{"compound": "diamond cubic Si", "space_group": "Fd-3m", "system": "interstitial C next to interstitial F, net spin 1 μB at charge 0 and 0 μB at charge -1", "method": "r²SCAN", "mass-weighted displacement ΔQ between the charge states (0/-1) [amu^½ Å]": 0.76, "largest displacement of an atom between the charge states (0/-1) [Å]": 0.05}
{"compound": "cubic diamond (C)", "system": "Na_C defect, total magnetic moment 2 μB for q = -1 and 1 μB for q = -2", "method": "HSE", "remark": "the spin is unsure", "mass-weighted displacement ΔQ between the charge states (-1/-2) [amu^½ Å]": 0.76, "largest displacement of an atom between the charge states (-1/-2) [Å]": 0.13}
{"compound": "wurtzite AlN", "space_group": "P63mc", "system": "Ta on Al's site, net spin 2 μB at charge 0 and 3 μB at charge -1", "method": "r²SCAN", "mass-weighted displacement ΔQ between the charge states (0/-1) [amu^½ Å]": 5.35, "largest displacement of an atom between the charge states (0/-1) [Å]": 0.36}
{"compound": "vacant C site near the interface of SiO2 on 4H-SiC(1-100)", "system": "4H-SiC side of interface 2, 0.2 Å deep, O_1Si_3 site", "method": "HSE", "remark": "one site in one model; one charge is only metastable; the defect moves or rebonds away from this site; includes a wider rearrangement of the stack; this method missed its lab check; includes rebonding", "mass-weighted displacement ΔQ between the charge states (0/-2) [amu^½ Å]": 6.6}